Simulation summary

SnPt6Ba2B [R-3m]
functional: r²SCAN
remark: metallic, and in good metals electrons carry most of the heat
bulk over shear modulus: 3.55
longitudinal sound speed: 3.53 km/s
transverse sound speed: 1.60 km/s
mean sound speed: 1.80 km/s
Debye temperature: 196 K
minimum lattice thermal conductivity: 0.50 W/(m K)

Zr4Ru7Ge6 [Im-3m]
functional: r²SCAN
colour CIELAB (L*): 81
colour CIELAB (a*): -2
colour CIELAB (b*): 7
colour CIELAB (C*): 8

C9H11Cl3N2O5 [P-1]
functional: r²SCAN+rVV10 shifted to the HSE06 gap
refractive index at long wavelengths: 1.74
electronic permittivity: 3.04
refractive index at 589 nm: 1.79
birefringence at long wavelengths: 0.270
birefringence at 589 nm: 0.320
Abbe number: 21

Na2SbSO4F3 [Cmce]
functional: r²SCAN
gap slope with pressure: 44.0 meV/GPa
calculated gap slope with log volume: -1.59 eV
calculated least direct gap slope with log volume: -1.22 eV
hydrostatic bulk modulus: 36.1 GPa

Sn2TeSe [R3m]
functional: r²SCAN+rVV10
permittivity at 633 nm (ε1): 26
permittivity at 633 nm (ε2): 16

ZnNiCa2 [P21/m]
functional: r²SCAN
plasma frequency: 4.28 eV
rms Fermi velocity: 5.46 ×10⁵ m/s
resistivity times mean free path: 15.7 ×10⁻¹⁶ Ω m²
lowest plasma frequency: 3.08 eV
highest plasma frequency: 5.51 eV
resistivity times mean free path along best axis: 10.1 ×10⁻¹⁶ Ω m²

In4PdSc5 [P4/mmm]
functional: r²SCAN
states at the Fermi level: 0.58 per eV per atom

Pd2LaSrAs2 [P-3m1]
functional: r²SCAN
formation energy: -1.26 eV per atom

Sn2Ni5Sr [Immm]
functional: r²SCAN
colour CIELAB (L*): 78
colour CIELAB (a*): 3
colour CIELAB (b*): 7
colour CIELAB (C*): 7

Mg4IrZn [I4/mcm]
functional: r²SCAN
elastic constant (C11): 84.6 GPa
elastic constant (C12): 71.4 GPa
elastic constant (C13): 35.1 GPa
elastic constant (C33): 133 GPa
elastic constant (C44): 24.5 GPa
elastic constant (C66): 42.7 GPa

KGaP4O12 [C2/m]
functional: r²SCAN
distance to the next valence band: 0.05 eV

AlH3 [Pnnm]
functional: r²SCAN
distance to the next valence band: 0.00 eV

Gd2BaSi3O10 [P21/m]
functional: r²SCAN
Neel temperature: 1.1 K
mean field temperature: 5.6 K
Curie Weiss temperature: -5.4 K
magnon bandwidth: 0.37 meV
fastest magnon speed: 0.16 km/s
slowest magnon speed: 0.03 km/s

ordered TlBr0.5Cl0.5 [P4/mmm]
functional: r²SCAN+rVV10
nearest neighbours (Tl–Br): 3.25 Å
nearest neighbours (Tl–Cl): 3.25 Å

PdCoLaSb2 [P4/nmm]
functional: r²SCAN
elastic constant (C11): 172 GPa
elastic constant (C12): 65.2 GPa
elastic constant (C13): 84.8 GPa
elastic constant (C33): 170 GPa
elastic constant (C44): 41.6 GPa
elastic constant (C66): 38.5 GPa

SnPt2O6 [C2/m]
functional: r²SCAN+rVV10
gap slope with pressure: 8.0 meV/GPa
calculated gap slope with log volume: -0.46 eV
calculated least direct gap slope with log volume: 0.73 eV
hydrostatic bulk modulus: 57.0 GPa

In3PdK3O8 [R-3m]
functional: r²SCAN
electrons per atom (filled shells, In 5p): 0.7
band centre from the valence band top (filled shells, In 5p): -2.89 eV
electrons per atom (filled shells, O 2p): 5.0
band centre from the valence band top (filled shells, O 2p): -2.06 eV

Na2LiGaAs2 [Cmce]
functional: r²SCAN
quadrupole coupling size (Ga): 2.50 MHz
highest NQR line (Ga): 1.30 MHz

SrAu2S4O16 [C2/m]
functional: r²SCAN
electron density of states mass: 17 m_e
effective density of conduction states at 300 K: 1.7e+21 per cm³
distance to the next conduction band: 0.07 eV
hole mass: 10 m_e
hole density of states mass: 13 m_e
effective density of valence states at 300 K: 1.2e+21 per cm³

SnAg2TeSe2 [Cmc21]
functional: r²SCAN+rVV10
bulk over shear modulus: 4.35
longitudinal sound speed: 3.24 km/s
transverse sound speed: 1.36 km/s
mean sound speed: 1.54 km/s
Debye temperature: 149 K
minimum lattice thermal conductivity: 0.35 W/(m K)

Zn4Pd4Zr3 [Immm]
functional: r²SCAN
interband ε2 (3 eV): 12
interband ε2 (5 eV): 9.2

Rb3Cd2Cl2F5 [I4/mmm]
functional: r²SCAN
nearest neighbours (Cd–F): 2.19 Å
nearest neighbours (Cd–Cl): 2.56 Å
nearest neighbours (Rb–F): 3.03 Å

Nd2USe5 [Pnma]
functional: r²SCAN+rVV10
distance to the next valence band of its spin: 0.22 eV

Cs2SiIBr5 [I4mm]
functional: r²SCAN+rVV10 shifted to the HSE06 gap
refractive index at 589 nm (across c): 1.97
refractive index at 589 nm (along c): 2.04

In3TlF10 [Pmma]
functional: r²SCAN shifted to the HSE06 gap
onset of direct absorption at 1 per μm: 5.32 eV
calculated onset above band gap: 0.33 eV
onset of direct absorption at 10 per μm: 5.75 eV
direct absorption at 589 nm: 0.00 per μm
efficiency of an ideal solar cell 0.5 μm thick by direct absorption: 0.0 %

TlZnInCl4 [P21/m]
functional: r²SCAN+rVV10 shifted to the HSE06 gap
refractive index at 589 nm (along b): 2.04
refractive index at 589 nm (nearly perpendicular to the bc plane): 2.07
refractive index at 589 nm (at 7° from c): 2.12

SrAlIO6 [P-31c]
functional: r²SCAN
field gradient Vzz (O): 13.7 ×10²¹ V/m²
field gradient's asymmetry (O): 0.22
quadrupole coupling size (O): 8.49 MHz
highest NQR line (O): 2.52 MHz

SnBaOS [Pbcm]
functional: r²SCAN+rVV10 shifted to the HSE06 gap
refractive index at long wavelengths: 2.27
electronic permittivity: 5.15
refractive index at 589 nm: 2.41
birefringence at long wavelengths: 0.102
birefringence at 589 nm: 0.148
Abbe number: 11

Ni9Mn2V [P4/mmm]
functional: r²SCAN
plasma frequency: 2.54 eV
rms Fermi velocity: 2.25 ×10⁵ m/s
resistivity times mean free path: 19.9 ×10⁻¹⁶ Ω m²
lowest plasma frequency: 0.93 eV
highest plasma frequency: 3.04 eV
resistivity times mean free path along best axis: 13.7 ×10⁻¹⁶ Ω m²

ScYTl2Te4 [P2/m]
functional: r²SCAN+rVV10
volume: 32.6 Å³ per atom

RhMg2 [Pnma]
functional: r²SCAN
colour CIELAB (L*): 78
colour CIELAB (a*): 4
colour CIELAB (b*): 7
colour CIELAB (C*): 7

Sn2Ac2O7 [Fd-3m]
functional: r²SCAN
field gradient Vzz (Ac): -34.5 ×10²¹ V/m²
field gradient's asymmetry (Ac): 0.00
field gradient Vzz (Sn): 3.36 ×10²¹ V/m²
field gradient's asymmetry (Sn): 0.00